Crystal & Symmetry & System & Theory & Result \\
\hline
(0 1 0)-oriented Rb$_{3}$BP$_{2}$ surface & C2/c & - & r2SCAN & specific surface energy 0.2 J m⁻² \\
orthorhombic MgSiN$_{2}$ & - & - & strained cells' levels (r²SCAN, without spin-orbit coupling) & deformation potential constant E$_{1}$ for electrons 6.1 eV \\
LuMg2Ir & Cmcm & - & the bands' velocities (r²SCAN, with PBEsol's spin-orbit correction) & unscreened free-carrier plasma energy (r2SCAN meta-GGA, any SOC correction included) 4.02 eV \\
chalcopyrite CuBSe$_{2}$ & I-42d & - & Boltzmann equation in r²SCAN & r2SCAN BTE coherent share of κ$_{lat}$ at 300 K 2.64 %; max/min LTC anisotropy at 300 K (DFT-r2SCAN + BTE) 1.15; κ$_{lat}$ along the lowest-conductivity axis (T = 300 K, BTE, r²SCAN) 6.92 W/(m·K); average frequency-normalised phonon linewidth at 300 K (Boltzmann transport, r2SCAN) 1.38 %; orientationally averaged κ$_{lat}$ at 300 K from r2SCAN 7.3 W/(m·K) \\
Ca$_{7}$Pb$_{3}$N$_{2}$ & Cmmm & - & r2SCAN & modulus of rigidity 39 GPa; elastic modulus (E) 93 GPa \\
(0001)-oriented Ca$_{3}$SnSe$_{4}$ surface & R-3m & - & r2SCAN & ionization potential (IP) 5.2 eV \\
GeSi$_{3}$ & P-4m2 & - & r2SCAN & density 3.14 g/cm3; energy above the lowest-energy combination of other phases 8 meV atom⁻¹; E$_{coh}$ per atom 4.46 eV atom⁻¹ \\
Cd$_{2}$Sn$_{2}$SbP$_{3}$ & C2 & - & r2SCAN & density 5.09 g/cm3; energy above the lowest-energy combination of other phases 27 meV atom⁻¹; E$_{coh}$ per atom 2.79 eV atom⁻¹ \\
ZrGe$_{2}$O$_{6}$ & P-31m & - & HSE06 & calculated energy band gap 5.3 eV \\
LuMn$_{2}$O$_{5}$ & Pbam & - & HSE06 & calculated energy band gap 2.8 eV \\
ZrNbC2 & R-3m & - & r2SCAN & minimum over directions of the r2SCAN phonon-limited resistivity ρ at 300 K 20.34 μΩ cm \\
Ba$_{2}$Ag$_{2}$HfSe$_{5}$ & C2/m & - & r²SCAN+rVV10 & calculated lowest direct bandgap 0.80 eV \\
Mn$_{4}$O$_{7}$ & P-1 & - & derived from displacements and Berry phases for the dielectric response (r²SCAN) & frequency of the softest polar mode 178 1/cm \\
(1 2 1)-oriented orthorhombic LuGaO$_{3}$ surface & - & - & r2SCAN & ionization potential (IP) 6.6 eV \\
Sc4SeS5 & Cm & temperature: 600, bands: hse06, carriers: electrons, doping: 19 & derived from AMSET without the carriers' screening of phonons (r²SCAN's bands fitted to HSE06's, with spin-orbit coupling), and from the phonons' Boltzmann equation (r²SCAN) & ZT_max (n-type, T = 600 K, κ$_{ph}$ scaled from 300 K) 0.228 \\
NaGd$_{2}$Se$_{3}$ & Immm & - & r2SCAN & bulk modulus B$_{0}$ 58 GPa \\
(1 -1 1)-oriented CdSnGeAsP surface & P1 & - & r2SCAN & specific surface energy 0.7 J m⁻² \\
(10-10)-oriented Y$_{2}$Zn$_{15}$Ga$_{2}$ surface & R-3m & - & r2SCAN & specific surface energy 1.2 J m⁻² \\
Gd$_{2}$Ni$_{7}$ & R-3m & - & r²SCAN, quasi-harmonic to first order & average linear CTE at 300 K (r2SCAN) 11.11 10⁻⁶/K; r2SCAN average linear TEC in the range 300–1000 K 11.8 10⁻⁶/K; r2SCAN Grüneisen parameter γ at 300 K 1.67; α$_{V}$ B$_{T}$ (300 K, r²SCAN) 4.74 MPa/K \\
Ni$_{5}$Zn$_{2}$Si & I4/mmm & - & r2SCAN & heat of formation -0.3 eV atom⁻¹ \\
(0001)-oriented LaAuCd surface & P-62m & - & PBEsol & specific surface energy 1.1 J m⁻² \\
CdZnTe$_{2}$ & I-42d & carriers: electrons & a thermal average over PBEsol's bands (fitted to HSE06's, with spin-orbit coupling) & electron conductivity effective mass (HSE06) 0.113 m_0 \\
BaLaMgRuO$_{6}$ & I-4 & - & harmonic phonons (r²SCAN, with PBEsol+U's Born charges) & r2SCAN-calculated lowest optical vibrational frequency at Γ (minus sign for imaginary modes) -44 1/cm; highest q = 0 phonon frequency from the analytic part of the r2SCAN dynamical matrix 728 1/cm; lowest cell-doubling phonon frequency (r2SCAN, negative if imaginary) 44 1/cm; r2SCAN imaginary soft-mode frequency (most negative value, 0 if none) -44 1/cm; maximum phonon energy ħω_max (r²SCAN) 728 1/cm \\
Ti$_{3}$WN$_{4}$ & Pm-3m & - & HSE06 & heat of formation -1.3 eV atom⁻¹ \\